DFT results

Within rev-vdW-DF2, an ordered monolayer of the sulfonic acid C6H6O3S (R-SO3H → RSO3* + ½ H2, R = phenyl) on bare Al(111) (3.63 molecules per nm², 1 per cell) (remark: this kind of calculation missed its lab check; such tilts were far too large) is found to have a tilt angle of the tails relative to the surface normal of 31 degrees.
An ordered monolayer of the phosphonic acid C11H25O4P (R-PO(OH)2 → RPO3H* + ½ H2, R = 11-hydroxyundecyl) on bare Au(111) surface (surface density 4.58 molecules per nm², 1 in each cell) was studied in rev-vdW-DF2 (remark: this kind of calculation missed its lab check; such tilts were far too large; without the herringbone reconstruction), where its tilt angle of the tails relative to the surface normal equals 38 degrees.
Within rev-vdW-DF2, an ordered monolayer of the alcohol C8H18O (R-OH → RO* + ½ H2, R = octyl) on bare Ir(111) surface (surface density 5.24 molecules per nm², 1 in each cell) (remark: this kind of calculation missed its lab check; such tilts were far too large) is found to have a tilt angle of the tails relative to the surface normal of 31 degrees.
An ordered monolayer of the carboxylic acid C5H10O2 (R-COOH → RCOO* + H*, R = butyl, H* on a surface anion) on clean GaN(10-10) surface (surface density 3.04 molecules per nm², 1 in each cell) was studied in rev-vdW-DF2 (remark: this kind of calculation missed its lab check; such tilts were far too large), where its tilt angle of the tails relative to the surface normal equals 88 degrees.
An ordered monolayer of the phosphonic acid C18H39O3P (R-PO(OH)2 → RPO3H* + ½ H2, R = octadecyl) on clean TiN(100) surface (surface density 3.74 molecules per nm², 1 in each cell) was studied in rev-vdW-DF2 (remark: this kind of calculation missed its lab check; such tilts were far too large), where its tilt angle of the tails relative to the surface normal equals 47 degrees.
An ordered monolayer of the amine C10H6F17N (R-NH2 → RNH2*, R = 1H,1H,2H,2H-perfluorodecyl) on bare θ-TaN(0001), ending in Ta (3.36 molecules per nm², 1 per cell) was studied in rev-vdW-DF2 (remark: this kind of calculation missed its lab check; such tilts were far too large), where its tilt angle of the tails relative to the surface normal equals 32 degrees.
An ordered monolayer of the alcohol C4H10O (R-OH → RO* + H*, R = butyl, H* on a surface anion) on bare tetragonal SrTiO3(001), SrO-ended (surface density 3.3 molecules per nm², 1 in each cell) was studied in rev-vdW-DF2 (remark: this kind of calculation missed its lab check; such tilts were far too large), where its tilt angle of the tails relative to the surface normal equals 83 degrees.
Within rev-vdW-DF2, an ordered monolayer of the thiol C4H10S (R-SH → RS* + H*, R = butyl, H* on a surface anion) on bare MgO(100) (3.79 molecules per nm², 1 per cell) (remark: this kind of calculation missed its lab check; such tilts were far too large; protons moved, so the layer isn't quite the equation's product) is found to have a tilt angle of the tails relative to the surface normal of 40 degrees.
An ordered monolayer of the sulfonic acid C12H26O3S (R-SO3H → RSO3* + H*, R = dodecyl, H* on a surface anion) on bare β-Ga2O3(010) (1.46 molecules per nm², 1 per cell) was studied in rev-vdW-DF2 (remark: this kind of calculation missed its lab check; such tilts were far too large), where its tilt angle of the tails relative to the surface normal equals 75 degrees.
An ordered monolayer of the phosphonic acid C12H27O3P (R-PO(OH)2 → RPO3* + H2, R = dodecyl) on bare Ni(111) surface (surface density 3.85 molecules per nm², 1 in each cell) was studied in rev-vdW-DF2 (remark: this kind of calculation missed its lab check; such tilts were far too large), where its tilt angle of the tails relative to the surface normal equals 46 degrees.
An ordered monolayer of the alcohol C10H5F17O (R-OH → RO* + H*, R = 1H,1H,2H,2H-perfluorodecyl, H* on a surface anion) on pristine (10-10) surface of wurtzite ZnO (surface density 1.99 molecules per nm², 1 in each cell) was studied in rev-vdW-DF2 (remark: this kind of calculation missed its lab check; such tilts were far too large), where its tilt angle of the tails relative to the surface normal equals 62 degrees.
An ordered monolayer of the phosphonic acid C6H6F9O3P (R-PO(OH)2 → RPO3H* + ½ H2, R = 1H,1H,2H,2H-perfluorohexyl) on bare Ru(0001) surface (surface density 2.27 molecules per nm², 1 in each cell) was studied in rev-vdW-DF2 (remark: this kind of calculation missed its lab check; such tilts were far too large), where its tilt angle of the tails relative to the surface normal equals 63 degrees.
An ordered monolayer of the thiol C12H26S (R-SH → RS* + H*, R = dodecyl, H* on a surface anion) on clean RuO₂(110) surface (surface density 2.55 molecules per nm², 1 in each cell) was studied in rev-vdW-DF2 (remark: this kind of calculation missed its lab check; r2SCAN+rVV10's magnetism here may be an artefact; such tilts were far too large; without spin, though the layer may be magnetic), where its tilt angle of the tails relative to the surface normal equals 62 degrees.
An ordered monolayer of the carboxylic acid C12H22O2 (R-COOH → RCOO* + ½ H2, R = undec-10-enyl) on bare Rh(111) surface (surface density 4.02 molecules per nm², 1 in each cell) was studied in rev-vdW-DF2 (remark: this kind of calculation missed its lab check; such tilts were far too large), where its tilt angle of the tails relative to the surface normal equals 45 degrees.
An ordered monolayer of the amine C4H11N (R-NH2 → RNH2*, R = butyl) on bare rutile GeO2(110) (2.8 molecules per nm², 1 per cell) was studied in rev-vdW-DF2 (remark: this kind of calculation missed its lab check; sensitive to the slab's thickness; such tilts were far too large), where its tilt angle of the tails relative to the surface normal equals 67 degrees.
Within rev-vdW-DF2, an ordered monolayer of the aminosilane C16H34F3NSi (O-H* + R-SiMe2(NMe2) → O-SiMe2R* + HNMe2, R = 12,12,12-trifluorododecyl) on 4H-SiC(0001) with one OH on every top-layer Si atom (surface density 3.05 molecules per nm², 1 in each cell) (remark: this kind of calculation missed its lab check; on the hexagonally stacked one of this polytype's two terraces; such tilts were far too large; the reference surface relaxed to a lower form) is found to have a tilt angle of the tails relative to the surface normal of 50 degrees.
An ordered monolayer of the thiol C10H5F17S (R-SH → RS* + H*, R = 1H,1H,2H,2H-perfluorodecyl, H* on a surface anion) on bare hex-La₂O₃(0001) (surface density 2.49 molecules per nm², 1 in each cell) was studied in rev-vdW-DF2 (remark: this kind of calculation missed its lab check; such tilts were far too large; includes a rearrangement of the surface), where its tilt angle of the tails relative to the surface normal equals 52 degrees.
An ordered monolayer of the alcohol C4H10O (R-OH → RO* + H*, R = butyl, H* on a surface anion) on bare rutile SnO2(110) (2.33 molecules per nm², 1 per cell) was studied in rev-vdW-DF2 (remark: this kind of calculation missed its lab check; sensitive to the slab's thickness; such tilts were far too large), where its tilt angle of the tails relative to the surface normal equals 79 degrees.